{"compound": "β-ZrF4(100) with one added ZrF4 unit", "system": "ligand transfer F* + CCl4 → Cl* + CFCl3, which hands Cl to the added Zr atom (originally bonded to 6 F), 1.54 nm² cell", "method": "r2SCAN+rVV10", "r(Cl–Zr) for the newly formed bond, product [Å]": 2.35}